Computed values

formula	case	method	remark	transition-state energy of a proton's move on adsorption (relative to the separated reactants) [eV]
amorphous Ta2O5 with 4.7 OH/nm²	reaction O-H* + MoF6 → O-MoF5* + HF, 1.27 nm² cell	HSE06-D3(BJ)//r2SCAN+rVV10	r2SCAN+rVV10 missed its lab check on barriers; a lower path may exist; a proton moves first, over the path's highest saddle; one patch of a glass that a learned potential made; the slab has a lower form	-0.75